## amorphous InGaZnO_x (In/Ga/Zn molar ratio 4/2/3), In atom (with a share of the trapped electrons; neighbours O at 2.07, 2.21, 2.31 and 2.37 Å; nearest metal In at 2.75 Å; 5.71 Å from the defect) at interstitial H (charge -1; as a hydroxyl; nearest metals In at 2.6 Å, In at 2.7 Å, In at 3.0 Å, Zn at 3.0 Å and In at 3.2 Å)
r2SCAN ΔSCF results
remark: not checked against measurements; a learned potential made the glass; metals trap two of the electrons, and in HSE06 such forms are almost never as stable as charge +1; without the cell's charged background, about 0.2 eV higher per unit of positive charge
core-electron binding energy shift ΔCEBE of In 3d from the In mean in the defect-free film: -0.20 eV

## amorphous In-Ga oxide (In:Ga = 1:1), metal with a share of the trapped electrons at an O vacancy holding one H (charge -1; with two electrons trapped on metals)
HSE06 ΔSCF on r2SCAN geometries results
remark: not checked against measurements; a learned potential made the glass; without the cell's charged background, about 0.2 eV higher per unit of positive charge; some sites may ionize in a larger cell; most sites are probably less stable than at charge +1
ΔEB(In 3d) relative to the In average in the defect-free film (mean of the 4 sites coordinated to 4 O): -0.72 eV
ΔEB(In 3d) relative to the In average in the defect-free film (mean of the 4 sites coordinated to 5 O): -0.58 eV